First-principles data

| compound | space group | functional | remark | ΔE_mix vs. R-3m Ba4N2BrI and R-3m Ba4N2ClI [meV per atom] |
|---|---|---|---|---|
| monoclinic Ba8N4BrClI2 | #10 | r²SCAN0 | doubtful: it includes the strain energy of another functional's geometry | 1.741 |